As₂Se₃ in C2/m, Au at the As position (Au_{As}), 4i Wyckoff site, 3 Se neighbours, mean distance 2.47 Å | DD-RSH-CAM | nearest-neighbour Au–Se distance, charge state -2 2.45 Å | displacement of Au from the lattice site in charge state -2 1.08 Å